crystal  space group  system  lab value  functional  result
LiSrCuO2  P-1  -  -  r2SCAN  calculated density 4.64 g/cm^3; formation energy with respect to competing phases 90 meV per atom; cohesive energy Ec 4.48 eV per atom
Zn2Sc2S5  Cc  -  -  r²SCAN+rVV10  calculated density 3.42 g/cm^3; formation energy with respect to competing phases 37 meV per atom; cohesive energy Ec 4.65 eV per atom
Ti2VAl  Fm-3m  spin-paired calculation  -  r2SCAN  calculated density 4.62 g/cm^3; cohesive energy Ec 4.58 eV per atom; electronic DOS g(EF) 1.545 per eV per atom
La2CoSb4  P-4m2  -  -  r2SCAN  calculated density 6.96 g/cm^3; formation energy with respect to competing phases 80 meV per atom; cohesive energy Ec 4.10 eV per atom; electronic DOS g(EF) 0.45 per eV per atom
orthorhombic BeSiN2  -  -  density 3.24 g/cm³ (298 K, X-ray)  r2SCAN  calculated density 3.24 g/cm^3; formation energy with respect to competing phases -143 meV per atom; cohesive energy Ec 5.91 eV per atom
Sc2Ge2Te5  R-3m  -  -  r²SCAN+rVV10  calculated density 5.44 g/cm^3; formation energy with respect to competing phases 84 meV per atom; cohesive energy Ec 3.98 eV per atom
CaY2Te4  P2/m  -  -  r²SCAN+rVV10  calculated density 5.05 g/cm^3; formation energy with respect to competing phases 13 meV per atom; cohesive energy Ec 4.73 eV per atom
BaPt5In2  I4/mmm  -  -  r2SCAN  calculated density 14.68 g/cm^3; formation energy with respect to competing phases 305 meV per atom; cohesive energy Ec 4.79 eV per atom; electronic DOS g(EF) 0.27 per eV per atom
ScNi3H  Pm-3m  -  -  PBEsol  calculated density 7.30 g/cm^3; formation energy with respect to competing phases 23 meV per atom; electronic DOS g(EF) 0.12 per eV per atom
BiVSiO6  P-6c2  -  -  r²SCAN+rVV10  calculated density 5.40 g/cm^3; formation energy with respect to competing phases 346 meV per atom; cohesive energy Ec 5.39 eV per atom
Y2Fe8Os3Be6  R-3m  -  -  r2SCAN  calculated density 8.28 g/cm^3; formation energy with respect to competing phases 136 meV per atom; cohesive energy Ec 4.95 eV per atom; electronic DOS g(EF) 0.56 per eV per atom
Cu3SnO4  C2/m  -  -  r²SCAN+U+rVV10  calculated density 6.25 g/cm^3; formation energy with respect to competing phases 34 meV per atom